Calculated properties

Calculations on Mg3SiS4Br2 (space group I41/amd) with r2SCAN meta-GGA yield a mass density of 2.67 g cm⁻³, an E_hull (compound itself excluded from the hull) of 415 meV/atom and an energy of cohesion of 3.46 eV atom⁻¹. Calculations on Na2Pt6Tl5 (space group P6/mmm, no. 191) with r2SCAN meta-GGA yield an atomic volume of 20.1 Å³/atom.